Computed values

With r²SCAN+rVV10, we obtain for SnO in I4/m (+2.4% biaxial strain in the (100) plane, other dimensions held) a mean nearest-neighbour distance of 2.101 Å, a minimum distance from O to its nearest neighbors of 2.100 Å and a longest O–X distance (X = first-shell neighbor) of 2.140 Å.